Simulation summary

Crystal, Symmetry, Method, Mean atomic volume [Å³/atom]
Ba2FeIr4Ge3, P-4m2, DFT (r2SCAN), 19.8
ordered Ge0.75Si0.25, P2_1/m, DFT (LDA), 21.2